Computed values

According to MACE-MPA-0 (machine-learned potential), NbO6Pb2Sn (Fm-3m) has a formation energy of -1.77 eV per atom.
At the PBE+U level, Ge2KO9V3 (P63/mmc) shows a net magnetic moment of 0.40 μB per atom.
At the LDA level, Cd2Bi (P6/mmm) (on the lattice of In2Bi) (remark: doubtful) shows a density of states within about 0.2 eV of the Fermi level of 0.582 states/eV per atom.
At the LDA level, Zr3GeO8 (Pmm2) shows a density of 6.155 g/cm³, a mean distance to the nearest neighbour of 1.951 Å, a lattice constant a of 3.501 Å, a lattice constant b of 7.000 Å, a lattice constant c of 5.222 Å and a mean distance from the Ge site to its 4 nearest neighbours of 1.883 Å.
According to PBE0@PBE, a nanosheet of PtSe4Sn has an ionization potential of 6.42 eV.
According to PET-MAD-S 1.6 (machine-learned potential), C2SiTi (P3m1) has a shear modulus (Hill average) of 107.0 GPa, a Young's modulus (Hill average) of 268.7 GPa, an elastic constant C11 of 359.9 GPa, an elastic constant C12 of 103.6 GPa, an elastic constant C13 of 80.79 GPa and an elastic constant C33 of 398.6 GPa.
At the LDA level, Mo3S8V (Imm2) (under uniaxial strain of +1.5% in the [001] direction) shows a density of states within about 0.4 eV of the Fermi level of 0.242 states/eV per atom, an energy relative to the unstrained cell of 2.581 meV/atom and a uniaxial stress, positive in tension of 3.278 GPa.
According to PET-OMat-S (machine-learned potential), Cu4Pt (R-3m) has a lowest optical phonon at the zone centre (negative if imaginary) of 54.45 cm⁻¹.